Simulation summary

| compound | space group | case | experiment | theory | remark | result |
|---|---|---|---|---|---|---|
| Mg3BN3 | #123 | under biaxial strain of +0.8% in the (001) plane | Mg3BN3 (hexagonal, Mg3BN3(I), low-pressure phase, P63/mmc): density = 2.39 g/cm³ | r2SCAN | - | unit-cell parameter a 3.102 Å; lattice parameter c 7.824 Å; theoretical density 2.774 g/cc; avg. NN distance r_NN 1.750 Å; shortest center-to-vertex distance in the Mg coordination polyhedron 2.010 Å; d_max from Mg to its first coordination shell 2.264 Å |
| Ti3IrRh2 | #123 | - | - | r2SCAN | - | unit-cell parameter a 2.936 Å; lattice parameter c 10.27 Å; theoretical density 10.15 g/cc; avg. NN distance r_NN 2.680 Å |
| Cd4SnGeO8 | #12 | under biaxial strain of +0.5% in the (010) plane | - | HSE06 | - | unit-cell parameter a 11.29 Å; lattice constant b 6.325 Å; lattice parameter c 6.298 Å; theoretical density 6.821 g/cc; avg. NN distance r_NN 2.024 Å; shortest center-to-vertex distance in the Ge coordination polyhedron 1.859 Å |
| SnTiS2Se2 | #156 | at 8 GPa | - | r²SCAN+rVV10 | - | unit-cell parameter a 3.527 Å; lattice parameter c 22.04 Å; theoretical density 5.434 g/cc; avg. NN distance r_NN 2.501 Å; shortest center-to-vertex distance in the S coordination polyhedron 2.402 Å; d_max from S to its first coordination shell 2.522 Å |
| D019 Mn3Ge | - | - | a = 5.347 Å (D0_19, composition Mn3.4Ge) | r2SCAN | - | unit-cell parameter a 5.452 Å; lattice parameter c 4.384 Å; theoretical density 6.989 g/cc; avg. NN distance r_NN 2.687 Å; shortest center-to-vertex distance in the Ge coordination polyhedron 2.687 Å; d_max from Ge to its first coordination shell 2.726 Å |
| Cu2GaAlO4 | #164 | - | - | r2SCAN | - | unit-cell parameter a 2.908 Å; lattice parameter c 11.40 Å; theoretical density 5.724 g/cc; avg. NN distance r_NN 1.882 Å; shortest center-to-vertex distance in the O coordination polyhedron 1.859 Å; d_max from O to its first coordination shell 1.972 Å |
| BeZn2CdSeTe3 | Pm | at 4 GPa | - | r2SCAN | - | unit-cell parameter a 7.217 Å; lattice constant b 4.120 Å; lattice parameter c 7.245 Å; theoretical density 5.852 g/cc; avg. NN distance r_NN 2.438 Å; shortest center-to-vertex distance in the Be coordination polyhedron 2.373 Å |
| RbK2P | #225 | - | - | r2SCAN | - | unit-cell parameter a 7.987 Å; theoretical density 2.538 g/cc; avg. NN distance r_NN 3.458 Å |
| CdHg3Te4 | R3m | at 1 GPa | - | r2SCAN | - | unit-cell parameter a 4.613 Å; lattice parameter c 45.10 Å; theoretical density 7.340 g/cc; avg. NN distance r_NN 2.821 Å; shortest center-to-vertex distance in the Cd coordination polyhedron 2.818 Å; d_max from Cd to its first coordination shell 2.820 Å |
| A15 V3Co | - | - | a = 4.681 Å (A15) | r2SCAN | - | unit-cell parameter a 4.615 Å; theoretical density 7.153 g/cc; avg. NN distance r_NN 2.376 Å |
| Ir2SbAsSe2 | #4 | -0.75% uniaxial strain parallel to [001] | - | r2SCAN | - | unit-cell parameter a 6.114 Å; lattice constant b 6.114 Å; lattice parameter c 6.068 Å; theoretical density 10.82 g/cc; avg. NN distance r_NN 2.503 Å; shortest center-to-vertex distance in the Sb coordination polyhedron 2.570 Å |
| Hf3N4 | R-3m | - | Hf3N4 (cubic (c-Hf3N4), I-43d): density = 13.06 g/cm³ | r2SCAN | - | unit-cell parameter a 3.395 Å; lattice parameter c 25.24 Å; theoretical density 11.70 g/cc; avg. NN distance r_NN 2.129 Å |
| V8Rh | #139 | -1.2% uniaxial strain parallel to [001] | - | r2SCAN | - | unit-cell parameter a 8.957 Å; lattice parameter c 2.952 Å; theoretical density 7.157 g/cc; avg. NN distance r_NN 2.553 Å; shortest center-to-vertex distance in the Rh coordination polyhedron 2.602 Å; d_max from Rh to its first coordination shell 2.602 Å |
| 2H-SnS2 | P-3m1 | -4.5% biaxial strain in the (0001) plane | unstrained SnS2 (berndtite C6, P-3m1): a = 3.639, c = 5.868 Å; unstrained SnS2 (hexagonal, P-3m1): density = 4.51 g/cm³ | r²SCAN+D3(BJ) | - | unit-cell parameter a 3.494 Å; lattice parameter c 6.122 Å; theoretical density 4.691 g/cc; avg. NN distance r_NN 2.525 Å; shortest center-to-vertex distance in the Sn coordination polyhedron 2.525 Å; d_max from Sn to its first coordination shell 2.525 Å |
| CH4 | #217 | at 0.5 GPa | - | HSE06+D3 | doubtful: two programs disagree under rVV10 | unit-cell parameter a 4.399 Å; relative change in volume ΔV/V_0 -9.412 % |
| Cs2Ba2AsSb | #99 | at 2 GPa | - | r2SCAN | - | unit-cell parameter a 5.581 Å; lattice parameter c 8.479 Å; theoretical density 4.634 g/cc; avg. NN distance r_NN 3.362 Å; shortest center-to-vertex distance in the Cs coordination polyhedron 3.519 Å; d_max from Cs to its first coordination shell 3.554 Å |
| MoGeO2 | #12 | under biaxial strain of -1% in the (010) plane | - | r2SCAN | - | unit-cell parameter a 4.802 Å; lattice constant b 2.823 Å; lattice parameter c 7.037 Å; theoretical density 7.170 g/cc; avg. NN distance r_NN 2.089 Å; shortest center-to-vertex distance in the Mo coordination polyhedron 2.100 Å |
| KInCl3 | #146 | - | - | r2SCAN | - | unit-cell parameter a 7.573 Å; lattice parameter c 19.14 Å; theoretical density 2.728 g/cc; avg. NN distance r_NN 2.708 Å; shortest center-to-vertex distance in the Cl coordination polyhedron 2.524 Å; d_max from Cl to its first coordination shell 2.566 Å |
| SnGe3O4 | P1 | +2.25% biaxial strain in the (001) plane | - | r²SCAN+rVV10 | - | unit-cell parameter a 4.917 Å; lattice constant b 5.229 Å; lattice parameter c 5.270 Å; theoretical density 4.917 g/cc; avg. NN distance r_NN 1.942 Å; shortest center-to-vertex distance in the Ge coordination polyhedron 1.899 Å |
| Te2Se | #186 | at 1.5 GPa | - | r²SCAN+D3(BJ) | - | unit-cell parameter a 4.033 Å; lattice parameter c 12.35 Å; theoretical density 6.381 g/cc; avg. NN distance r_NN 2.890 Å; shortest center-to-vertex distance in the Se coordination polyhedron 2.840 Å; d_max from Se to its first coordination shell 2.840 Å |
| CaPbF6 | #148 | - | - | r2SCAN | doubtful: two programs disagree under PBEsol | unit-cell parameter a 5.521 Å; lattice parameter c 15.37 Å |
| TiNiCuAl | #216 | - | - | r2SCAN | - | unit-cell parameter a 5.909 Å; theoretical density 6.346 g/cc; avg. NN distance r_NN 2.559 Å; shortest center-to-vertex distance in the Cu coordination polyhedron 2.559 Å; d_max from Cu to its first coordination shell 2.559 Å |
| Ga4AlPAs4 | R3m | -2.25% biaxial strain in the (0001) plane | - | HSE06 | - | unit-cell parameter a 3.899 Å; lattice parameter c 49.34 Å; theoretical density 4.882 g/cc; avg. NN distance r_NN 2.402 Å; shortest center-to-vertex distance in the Ga coordination polyhedron 2.381 Å; d_max from Ga to its first coordination shell 2.456 Å |
| Al3NPAs | Imm2 | -1% uniaxial strain along [010] | - | r2SCAN | - | unit-cell parameter a 3.677 Å; lattice constant b 3.642 Å; lattice parameter c 15.23 Å; theoretical density 3.270 g/cc; avg. NN distance r_NN 2.180 Å; shortest center-to-vertex distance in the N coordination polyhedron 2.019 Å |